monoclinic HfO<sub>2</sub> (No. 14), point defect Co<sub>Hf</sub>, net spin 4 μB at charge +1 and 5 μB at charge 0, in a metastable form at charge +1 by DFT-HSE06 (remark: the same atoms are lower as another defect; may be a broken-symmetry spin state; the host also self-traps holes; from an extrapolated curve; such barriers missed their lab check, and real ones can be far lower) => classical barrier to hole trapping by the defect in charge state 0, from configuration-coordinate curves 0.12 eV, activation barrier for capture of a hole at charge 0, Marcus model 0.14 eV